[r2SCAN+rVV10] anti-K2NiF4-type Ca₄Bi₂O: volume = 26.1 Å³ per atom